Calculated properties

compound, symmetry, method, V/N [Å^3/atom]
N1 Sr3 Te1, Pm3̄m, r2SCAN+rVV10, 27.6
Be1 Cu2, I4/mcm, PBE, 10.6
Ge1 Ir1 Tl1, P4/nmm, r2SCAN+rVV10, 22.9
Br1 O2 Sb1 Zn1, P4mm, r2SCAN+D4, 18.1